DFT results

(001)-oriented SnF4 surface, ligand transfer F* + AlCl(CH3)2 → CH3* + AlFCl(CH3), which hands CH3 to a top Sn atom (originally bonded to 6 F), cell area 1.65 nm² | r²SCAN+rVV10 | QTAIM charge of the reacting Sn atom in the transition state: 2.82 e | QTAIM charge of the reacting F atom in the transition state: -0.79 e | QTAIM charge of the reacting Al atom in the transition state: 2.44 e | QTAIM charge of the reacting C atom in the transition state: -0.73 e